According to DFT (PBEsol), orthorhombic Ga5AlP3As3 [Pmm2, no. 25] (under uniaxial strain of -2% in the [001] direction) has a longest Ga bond length in the first coordination shell of 2.431 Å and a strain averaged over the two transverse directions of 0.649 %.
According to DFT (PBEsol), monoclinic ScInGaN3 [Cm, no. 8] (biaxially strained by -0.8% in the (100) plane) has a longest Ga bond length in the first coordination shell of 2.017 Å and a strain perpendicular to the (100) plane of 0.762 %.
According to DFT (PBEsol), monoclinic ordered In0.25Ga0.25Al0.5N [Cm, no. 8] (under uniaxial strain of -2.4% in the [010] direction) has a longest Ga bond length in the first coordination shell of 1.984 Å and a strain averaged over the two transverse directions of 0.612 %.
At the DFT (PBEsol) level, monoclinic ordered Sc0.6Ga0.4N [C2/m, no. 12] (biaxially strained by -2.25% in the (001) plane) shows a longest Ga bond length in the first coordination shell of 2.265 Å and a strain perpendicular to the (001) plane of 1.769 %.